DFT results

Crystal	Case	Method	Remark	Result
6.9 C atoms/nm² at the interface between CsCl-type NiAl(110) and CsCl-type NiAl(110)	listed from the bottom up, close-packed rows parallel	r2SCAN	an idealized interface; a lower structure may exist	average Bader charge of C atoms in the interlayer -1.07 e; shortest C–Al interatomic distance 2.05 Å; shortest C–Ni interatomic distance 1.96 Å
7.9 C atoms/nm² at the interface between CsCl-type RuAl(110) and CsCl-type RuAl(110)	listed from the bottom up, close-packed rows parallel	r2SCAN	an idealized interface; a lower structure may exist	average Bader charge of C atoms in the interlayer -0.77 e; shortest C–Al interatomic distance 2.08 Å; shortest C–Ru interatomic distance 2.03 Å